TiGeCSi (P3m1), (11-20) surface plane, 7.3 Å thick film
functional: PBEsol
ionization energy: 4.5 eV

ordered In0.5Ga0.5Te (P6_3mc), nanosheet, 1 layer thick
functional: LDA
remark: doubtful
ionization energy: 5.5 eV